Computed values

With rev-vdW-DF2, we obtain for an ordered monolayer of the phosphonic acid C18H39O3P (R-PO(OH)2 → RPO3* + H2, R = octadecyl) on pristine (111) facet of Cu (3.64 × 10¹⁴ molecules/cm², 1 per cell) (remark: this kind of calculation missed its lab check; such tilts were far too large) a chain tilt angle from the surface normal of 51 deg.